Simulation summary

| compound | symmetry | system | theory | atomic volume [Å^3/atom] |
|---|---|---|---|---|
| ordered Mg0.5Zn0.5O | Pmmn | +1% biaxial strain parallel to (010) | PET-OMat-S (machine-learned potential) | 10.0 |